WSe2 (space group P63/mmc) (2H polytype, in tension along [10-10], other stresses relaxed) was studied in optB88-vdW (remark: not checked against measurements), where its engineering tensile strain at the peak stress equals 27.5 %.
Ni (space group Fm-3m, #225) (under uniaxial tension along [211], all other stress components relaxed) was studied in PBEsol (remark: not checked against measurements; in PBEsol an instability sets in before the peak), where its engineering tensile strain at the peak stress equals 20 %.
Within r²SCAN, BP (space group F-43m) (in tension along [110], other stresses relaxed) (remark: not checked against measurements; in r2SCAN an instability sets in before the peak) is found to have an engineering tensile strain at the peak stress of 27.5 %.
Within RPBE, CdSe (space group F-43m, #216) (under uniaxial tension along [100], all other stress components relaxed) (remark: not checked against measurements; in r2SCAN an instability sets in before the peak) is found to have an engineering tensile strain at the peak stress of 47.5 %.
Re (space group P6_3/mmc, #194) (under uniaxial tension along [10-10], all other stress components relaxed) was studied in r²SCAN (remark: not checked against measurements; in r2SCAN the structure is unstable, or nearly so, even before it's strained; earlier instabilities weren't tested), where its engineering tensile strain at the peak stress equals 25 %.
PdSi (space group Pnma) (MnP-type structure, axes b < a < c, in tension along [001], other stresses relaxed) was studied in PBEsol (remark: not checked against measurements), where its engineering tensile strain at the peak stress equals 15 %.
Within PBEsol, ZrB2 (space group P6/mmm) (AlB2-type structure, in tension along [10-10], other stresses relaxed) (remark: not checked against measurements) is found to have an engineering tensile strain at the peak stress of 11.2 %.
ZnO (space group P6_3mc, #186) (WZ, [2-1-13] tension, other σ_ij = 0) was studied in PBEsol (remark: not checked against measurements), where its engineering tensile strain at the peak stress equals 19.2 %.
HfC (space group Fm-3m, #225) (under uniaxial tension along [111], all other stress components relaxed) was studied in RPBE (remark: not checked against measurements; in r2SCAN an instability sets in before the peak), where its engineering tensile strain at the peak stress equals 35 %.
HfB2 (space group P6/mmm, #191) (AlB2 structure, under uniaxial tensile stress along [0001]) was studied in RPBE (remark: not checked against measurements), where its engineering tensile strain at the peak stress equals 32.5 %.